amorphous In-Ga-O with In:Ga = 2:1, O atom (neighbours In at 2.08 Å (which has 4 O), In at 2.23 Å (5 O), In at 2.24 Å (6 O); 3.19 Å from the defect) at interstitial H (charge -1; as H on metal; nearest metals In at 1.8 Å, In at 2.0 Å, In at 2.1 Å, Ga at 3.2 Å and In at 3.5 Å) / r2SCAN ΔSCF (remark: not checked against measurements; a learned potential made the glass; usually not the lowest form at this charge; without the cell's charged background, about 0.2 eV higher per unit of positive charge) / O 1s XPS binding energy shift vs. the mean over O atoms in the defect-free film -0.09 eV
hydroxylated (-111) face of monoclinic-phase HfO2 with singly coordinated OH at 2.3 nm⁻² and bridging OH at 2.3 nm⁻², band of the O-H stretch of hydrogen-bonded OH bonded to two Hf (the lower in wavenumber of 2 such; one mode per cell) at the reacting site before the step O-H* + O-MoO2Cl* → (O)2MoO2* + HCl (earlier: MoO2Cl2 binds at O-H and loses Cl as HCl), A_cell = 1.3 nm² / rev-vdW-DF2 (remark: other bonds also changed, which the equation doesn't show) / mean bond length ⟨r⟩ of the stretching bonds 1.005 Å
Si(CH3)2(OC(CH3)(CHC(CH3)(O)))* → Si(CH3)(OC(CH3)(CHC(CH3)(O)))* + CH3* on the Pt(111) surface / harmonic transition-state theory on rev-vdW-DF2 (remark: this method missed its lab check on barriers) / log10 of the rate constant of the forward reaction in s⁻¹ at 200 °C 7.9 / log10 of the rate constant of the forward reaction in s⁻¹ at 300 °C 8.6 / log10 of the rate constant of the forward reaction in s⁻¹ at 400 °C 9.2 / log10 kb (s⁻¹ per site, unit coverages) at 300 °C 2.8
initially clean InP(110) after adsorption of 2.7 Br atoms per nm², reaction HBr(g) → Br(surface) + 1/2 H2(g), A = 1.47 nm² per surface cell / r2SCAN+rVV10 (remark: this method missed its lab check on metals; a rebuilt layer, which a real surface needn't reach) / mean energy change of the reaction on going from zero to this coverage -1.30 eV
Si4O5N2/Si(001), Si dangling bond (backed by three Si, a centre of the Pb family) with B in place of the Si near the interface, depth in Si = 0.9 Å, relative to interface 1 / DFT-HSE06 (remark: one site in one model) / total spin magnetic moment (q = 0) 0.00 Bohr magnetons / nearest-neighbour distance of the B atom (B–Si), q = 0 2.044 Å / IAO charge of the B atom, charge state 0 -0.43 e
the aqueous cleavage of the Si-Si bond of Si(SiH3)3-SiH3 (a cluster model of silicon) by acid hydrolysis with H3O⁺, 3 further explicit waters, etchant at 1 mol/L, dissociative path / r2SCAN-D4/SMD//B3LYP-D4 (remark: this method missed its lab check; the change with temperature is unreliable; probably too high, as the hydronium must stay beside the bond) / log₁₀(k_TST/s⁻¹) per bond (80 °C, [etchant] = 1 M) -18.4 / log₁₀(k_TST/s⁻¹) per bond (160 °C, [etchant] = 1 M) -14.2
amorphous In-Ga-Zn oxide (In:Ga:Zn = 1:3:6), O atom (bonded to 1 Ga and 2 Zn; 2.94 Å from the defect) at interstitial H (charge -1; as a hydroxyl; nearest metals Zn at 2.4 Å, Ga at 2.4 Å, Zn at 2.5 Å, Zn at 2.6 Å and Ga at 2.6 Å) / DFT-r2SCAN (remark: such values missed their lab check; a learned potential made the glass; metals trap two of the electrons, and in HSE06 such forms are almost never as stable as charge +1; includes a lasting rearrangement of the glass) / ¹⁷O NMR quadrupolar coupling parameter C_Q 4.54 MHz / asymmetry parameter of the nuclear quadrupole interaction 0.68
gas-phase reaction Al(CH3CH(CH3)O)(CH3)2 + PH3 → Al(CH3CH(CH3)O)(CH3)(PH2) + CH4 / ωB97X-D3(BJ) / r(Al–C) of the reacting bond in the first reactant 1.95 Å / MBO of the reacting Al–C bond in reactant 1 1.08 / Al Hirshfeld charge (first reactant) 0.61 e / d(H–P) of the reacting bond in the second reactant 1.42 Å / Mayer bond order (MBO) of the reactive H–P bond in the second reactant 0.98
gaseous WO(OH)2, name: dihydroxooxotungsten / G0W0@ωB97X-D3(BJ)//ωB97X-D3(BJ) (remark: not checked against measurements) / binding energy of the occupied level numbered 1 from the HOMO, degenerate sets counted once 7.7 eV / binding energy of the occupied level numbered 2 from the HOMO, degenerate sets counted once 12.6 eV / binding energy of the occupied level numbered 3 from the HOMO, degenerate sets counted once 13.0 eV / binding energy of the occupied level numbered 4 from the HOMO, degenerate sets counted once 13.6 eV / binding energy of the occupied level numbered 5 from the HOMO, degenerate sets counted once 14.8 eV / binding energy of the occupied level numbered 6 from the HOMO, degenerate sets counted once 18.4 eV
C on Si's site near the interface of SiO2 on 4H-SiC(11-20), 2.0 Å into the amorphous SiO2 from interface 2, at a site bonded to 1 C + 3 O / TASK (remark: one site in one model; shallow levels aren't counted) / most stable defect charge state at the valence-band edge of 4H-SiC 1 e / defect charge state with the Fermi level at the conduction band edge of 4H-SiC -2 e
reconstructed α-cristobalite SiO2(101) with NH2, after replacing 0.6 NH2 per nm² by F, A = 1.63 nm² per surface cell / RPBE//r2SCAN+rVV10 (remark: the surface is metastable, as it has a lower form) / vacuum-level shift ΔE_vac from the unmodified surface, with the slab-interior potential as reference 0.25 eV
pseudomorphic Si0.5Ge0.5/Si(001), Ge atom (bonded to 1 Si at 2.42 Å and 2 Ge at 2.45 to 2.60 Å; 2.0 Å from the defect's centre; 4.9 Å into the Si0.5Ge0.5 from the interface) at a Si vacancy (charge 0; 3.5 Å into the Si0.5Ge0.5 from the interface) in a stack / PBEsol ΔSCF on HSE06 geometries (remark: atoms' shifts narrowly missed their lab check; one small model of the interface) / Ge 2p core-level shift relative to the same atom in the defect-free structure -0.19 eV / initial-state Ge 2p binding energy shift relative to the same atom in the defect-free structure 0.06 eV / final-state contribution to the Ge 2p core-level shift relative to the same atom without the defect -0.25 eV
(0001)-oriented α-Al2O3 with a bare surface, band of the torsion of CH3 bonded to Si (mixed with the motion of the slab's own bonds; the higher in wavenumber of 2 such; one mode per cell) at the reacting site after the step SiMe3Cl → SiMe3* + Cl*, A_cell = 1.4 nm² / DFT-PBEsol (remark: such values missed their lab check in r2SCAN+rVV10; other bonds also changed, which the equation doesn't show; the product may have lower forms; less sure, as it couples to atoms that were held) / harmonic frequency 387 cm⁻¹
clean Ir(111), C atom (bonded to 3 H and N) of intact adsorbed MeNH2, θ = 0.98 nm⁻² / r2SCAN on r2SCAN+rVV10 geometries / Bader charge on C in the ground state 0.28 e / final-state partial charge on C from Bader analysis, including the charge of the core hole -0.81 e / core-hole-induced increase in the adsorbate's Bader electron count (overestimates CT) 0.39
an O vacancy with added N near the interface of amorphous ZrO2 on amorphous Al2O3, 0.1 Å into the amorphous Al2O3 from interface 1 / DFT-r2SCAN (remark: one site in one model; the defect moves or rebonds away from this site; an unsure charge correction; its depth differs with its charge; the same calculation in HSE06 missed its lab check) / Fermi level above the amorphous ZrO2 VBM at which charge states +5 and +1 have equal formation energy 0.90 eV
amorphous InGaZnO4 of low density (5.24 g/cm³), O atom (bonded to 1 In, 1 Ga and 1 Zn; 3.42 Å from the defect) at an O vacancy with one H 2.6 Å away (charge -1; as H on metal; the missing O was bonded to 2 In and 2 Zn; the metals nearest to the vacant site are In at 1.6 Å, In at 2.0 Å, Zn at 2.2 Å, Zn at 2.3 Å and Ga at 3.4 Å) / DFT-r2SCAN (remark: not checked against measurements; a learned potential made the glass; metals trap two of the electrons, and in HSE06 such forms are almost never as stable as charge +1; without the cell's charged background, about 0.2 eV higher per unit of positive charge; with the core hole its sign may differ) / initial-state oxygen 1s core-electron binding energy minus its mean value in the film without defects -0.69 eV / O 1s BE shift (initial state only, same atom, defective minus pristine) -0.28 eV
interstitial H in the near-interface region of the HfO2/In-terminated InAs(001) system, 2.1 Å into the InAs from interface 1, the upper cation-terminated (001) face of InAs against HfO2, bonded to 1 As at charge +1, bonded to 1 In at charge -1 / HISS (remark: one site in one model; shallow levels aren't counted) / charge state with the lowest formation energy at every Fermi level in the InAs gap 1 e
ordered Hf0.5Zr0.5O2 [Pc], complex formed by H in an interstitial position and Zr-site Al, polar orthorhombic phase, Hf and Zr in alternate (001) planes, charge -1, spin 1/2, about C1 symmetry, nucleus: Zr with 7 O at 2.06 to 2.28 Å, 3.47 Å from the atom with the most spin / r2SCAN on HSE06 geometries (remark: hardly checked against measurements for such a metal; this charge is never the stable one; much of the isotropic part may be the PAW potential's error; the isotropic part is numerically unsure by about 3 MHz; the orbital term is left out, and may be large; the isotropic part lacks core polarization; in a test radical the isotropic part was over 25% off the all-electron value) / ⁹¹Zr Fermi contact term A_iso 13.0 MHz
Hf0.5Zr0.5O2 (polar orthorhombic, No. 29) doped with Sc on 6.25% of cation sites and Cl on 3.12% of anion sites, stress-free, one Hf15Zr15Sc2O62Cl2 SQS, monodomain, 1 = long axis, 3 = polarization direction with fluorite as the nonpolar reference / DFT-r2SCAN (remark: not checked against measurements) / elastic stiffness coefficient c11 (Voigt notation) 345 GPa / elastic stiffness coefficient c22 (Voigt notation) 374 GPa / elastic stiffness coefficient c33 (Voigt notation) 360 GPa / elastic stiffness coefficient c23 (Voigt notation) 116 GPa / elastic stiffness coefficient c13 (Voigt notation) 90 GPa / elastic stiffness coefficient c12 (Voigt notation) 131 GPa
bare anatase TiO2(101), surface Ti atom (bonded to 5 O, and to O of the adsorbate; 0.7 Å below the adsorbate-free surface's top heavy atom) beside intact adsorbed EtCOOH, coverage 0.86 per nm² / PBEsol ΔSCF on r2SCAN+rVV10 geometries (remark: less sure for a transition metal in a compound) / Ti 2p3/2 chemical shift referenced to the substrate's own Ti 2p3/2 line 0.12 eV
gas-phase abstraction Ti(CH3CH(CH3)O)4 + H → Ti(CH3CH(CH3)O)3(CH3C(CH3)O) + H2 / PBE0-D3(BJ)//ωB97X-D3(BJ) (remark: the same calculation in ωB97M-V missed its lab check on transition metals' reaction enthalpies) / ΔH_rxn at 298 K -57.0 kJ/mol
wurtzite GaN with Cr on 4.17% of the cation sites, stress-free, one quasi-random Ga46Cr2N48 cell / r2SCAN+rVV10 (remark: not checked against measurements; the gap is narrow, which makes responses unsure) / low-frequency dielectric constant for E ⊥ c, clamped cell 10.03 / static relative permittivity εr along c at constant strain 10.80
Rh2Si [Pnma], Co2Si-type, b < a < c, (010)[100] shear, all other stress components relaxed / DFT-r2SCAN / volume strain εV under 1.4% applied shear strain 0.0 % / volume strain εV under 3.5% applied shear strain 0.1 % / volume strain εV under 7% applied shear strain 0.3 % / volume strain εV under 10.5% applied shear strain 0.7 % / volume strain εV under 12.2% applied shear strain 0.9 % / volume strain εV under 14% applied shear strain 1.1 %
gallium arsenide, complex formed by a vacant As site and a Ga-on-As antisite, charge +1, atom: Ga with 3 Ga at 2.42 to 2.48 Å, part of the defect / DFT-r2SCAN / ground-state Bader charge of Ga 0.09 e / defect-induced change in the Bader charge on gallium -0.58 e